DFT results

| Crystal | Symmetry | Case | Theory | Result |
|---|---|---|---|---|
| CaCuFe2O5 | P21/m | - | DFT-r2SCAN | density 5.20 g/cm³; energy above competing phases 36 meV/atom; cohesive energy 5.09 eV/atom |
| Ni2Mn3O8 | C2/m, No. 12 | transition: Curie | r²SCAN+U fit to orders | Curie-Weiss temperature by the fit to orders -127 K; magnon bandwidth by the fit to orders 72 meV; spin-wave stiffness by the fit to orders 234 meV Å² |